DFT results

crystal  symmetry  case  theory  remark  mean electron mass [m_e]
tetragonal ZnMgSi2As4  I-4  [110] axis strained by -3.6%, remaining dimensions unchanged  PW91  doubtful  0.23
rhombohedral AlGa4InP6  R3  -  RPBE  -  0.17
trigonal ScLaO3  P3m1  -  DFT-LDA  -  1.03
BaSrZrTiO6  Pmmm  -  LAK  -  0.69